Computed values

With r2SCAN+D3(BJ)-ATM, we obtain for the neutral phosphorus vacancy in ZnCaSrPAs in #36 (30-atom supercell, referenced to the pure elements) (remark: doubtful: it includes the strain energy of another functional's geometry) a formation energy of 3.82 eV.
With LDA+SOC, we obtain for a neutral tin self-interstitial in Sn₃Ge₈Si in #8 (36-atom supercell, referenced to the pure elements) (remark: doubtful: it includes the strain energy of another functional's geometry) a formation energy of 1.97 eV.
Calculations on a neutral zinc-on-tungsten antisite (site 1 of 3) in magnesium zinc tungsten oxide (MgZn₃W₄O₁₆) in #3 (24-atom supercell, referenced to the pure elements) with HSE06 (remark: doubtful: it includes the strain energy of another functional's geometry) yield a formation energy of 11.75 eV.
With PBEsol, we obtain for the neutral oxygen vacancy (site 2 of 3) in lead hafnium niobium oxide (Pb₂HfNbO₆) in #107 (30-atom supercell, referenced to the pure elements) a formation energy of 4.83 eV.
With r2SCAN+SOC, we obtain for the neutral lead vacancy (next to 6 S) in Pb₃S₂Se in #123 (24-atom supercell, referenced to the pure elements) (remark: doubtful: it includes the strain energy of another functional's geometry) a formation energy of 2.52 eV.
With MACE-MPA-0 (machine-learned potential), we obtain for the neutral selenium vacancy in Sr₄GeSeI₂ in #10 (32-atom supercell, referenced to the pure elements) a formation energy of 4.54 eV.
With HSE06, we obtain for the neutral oxygen vacancy (site 2 of 2) in lanthanum bismuth aluminum oxide (LaBiAl₂O₆) in #146 (40-atom supercell, referenced to the pure elements) a formation energy of 4.99 eV.
Calculations on a neutral sulfur-on-selenium antisite in Cd₂SSe in #59 (32-atom supercell, referenced to the pure elements) with PET-OMAD-S (machine-learned potential) yield a formation energy of -0.13 eV.
With SOGGA11, we obtain for a neutral antimony-on-palladium antisite (5-fold site) in strontium calcium palladium antimonide (Sr₂CaPd₃Sb₄) in #115 (30-atom supercell, referenced to the pure elements) (remark: doubtful: it includes the strain energy of another functional's geometry) a formation energy of 2.54 eV.
Calculations on the neutral tin vacancy (4-fold site) in Pd-Au-In-Sn compound PdAu₃In₃Sn₃ in #156 (30-atom supercell, referenced to the pure elements) with PBEsol yield a formation energy of 1.35 eV.
With HSE06, we obtain for the neutral cadmium vacancy (site 1 of 5) in Zn₃Cd₅Se₂Te₆ in #160 (48-atom supercell, referenced to the pure elements) (remark: doubtful: it includes the strain energy of another functional's geometry) a formation energy of 2.87 eV.
Calculations on the neutral silicon vacancy (site 3 of 7) in GeSi₁₃ in #1 (Ge-rich environment, 42 atoms per supercell) with r2SCAN+SOC yield a formation energy of 3.87 eV.
Calculations on a neutral hydrogen interstitial in Mg-Au-Zn compound Mg₃Au₂Zn₂ in #65 (28-atom supercell, referenced to the pure elements) with HSE06 (remark: doubtful: it includes the strain energy of another functional's geometry) yield a formation energy of 0.62 eV.
With MACE-MPA-0 (machine-learned potential), we obtain for the neutral arsenic vacancy (site 3 of 6) in indium gallium aluminum arsenide (InGaAl₄As₆) in #156 (48-atom supercell, referenced to the pure elements) a formation energy of 3.64 eV.
Calculations on the neutral silicon vacancy in nickel silicide (Ni₅Si₃) in #193 (Ni-rich environment, 32 atoms per supercell) with r2SCAN yield a formation energy of 0.49 eV.
Calculations on a neutral silicon-on-cobalt antisite in hafnium cobalt silicide (HfCoSi) in #129 (24-atom supercell, referenced to the pure elements) with LDA (remark: doubtful: it includes the strain energy of another functional's geometry) yield a formation energy of 0.64 eV.
Calculations on the neutral lanthanum vacancy in lanthanum palladium nickel arsenide (La₂PdNi₃As₄) in #115 (30-atom supercell, referenced to the pure elements) with HSE06 (remark: doubtful: it includes the strain energy of another functional's geometry) yield a formation energy of 5.32 eV.
With PET-MAD-S 1.6 (machine-learned potential), we obtain for a neutral W vacancy (next to 8 Ti and 6 W) in TiW in Pmmn (32-atom cell, Ti-rich) a formation energy of 4.69 eV.
With optB88-vdW, we obtain for the neutral bromine vacancy (site 1 of 3) in potassium copper bromide (K₂CuBr₃) in #62 (48-atom supercell, referenced to the pure elements) (remark: doubtful: it includes the strain energy of another functional's geometry) a formation energy of 4.37 eV.
With PBEsol, we obtain for a neutral Y vacancy (16-fold site) in Y2Rh5P2 in P4/mmm (36-atom cell, from the pure elements) a formation energy of 5.05 eV.
Calculations on a neutral Zr vacancy in BaZrP2 in R-3m (28-atom cell, from the pure elements) with PET-OMAD-S (machine-learned potential) yield a formation energy of 7.31 eV.
Calculations on a neutral tantalum-on-tungsten antisite (6-fold site) in tantalum tungsten molybdenum arsenide (TaW₂MoAs₆) in #8 (30-atom supercell, referenced to the pure elements) with MS-PBEl (remark: doubtful: it includes the strain energy of another functional's geometry) yield a formation energy of -0.59 eV.
With optB88-vdW, we obtain for a neutral selenium self-interstitial in Sn₄S₃Se₄Te in #160 (24-atom supercell, referenced to the pure elements) (remark: doubtful: it includes the strain energy of another functional's geometry) a formation energy of 0.78 eV.
With PBEsol, we obtain for a neutral B interstitial in MnFe3N4 in I-42m (32-atom cell, from the pure elements) a formation energy of 0.52 eV.